SiI* + H* → HI* + Si* step on the Si-terminated (112) facet of tetragonal MoSi2; harmonic transition-state theory on rev-vdW-DF2 (remark: this method missed its lab check on barriers; only an estimate, as no saddle converged); log10 of the reverse rate coefficient in s⁻¹ per surface site at 300 °C, for unit coverages of the reacting species: 12.1
reaction Al(CH3)(Cp)* → Al(Cp)* + CH3* on Al-terminated θ-CuAl2(001); harmonic transition-state theory on optB88-vdW//rev-vdW-DF2 (remark: the same calculation in rev-vdW-DF2 missed its lab check on barriers; the barrier may be far too high, as the path may not begin at the reactant's lowest pose; the path may not begin at the reactant's pose); log10 of the reverse rate coefficient in s⁻¹ per surface site at 300 °C, for unit coverages of the reacting species: 7.9
surface reaction (CH3)3CNH2* + O* ⟶ (CH3)3CNH* + OH* on the Mo(110) slab; harmonic transition-state theory on RPBE//rev-vdW-DF2; log10 of the reverse rate coefficient in s⁻¹ per surface site at 300 °C, for unit coverages of the reacting species: 9.0
H transfer from NH3* to hfac* to form Hhfac* and NH2* on the Rh(211) surface, Hhfac: hexafluoroacetylacetone (enol), hfac: hexafluoroacetylacetonate; harmonic transition-state theory on r2SCAN+rVV10//rev-vdW-DF2 (remark: the same calculation in rev-vdW-DF2 missed its lab check on barriers; the slab's lower magnetic state isn't used); log10 of the reverse rate coefficient in s⁻¹ per surface site at 300 °C, for unit coverages of the reacting species: 3.9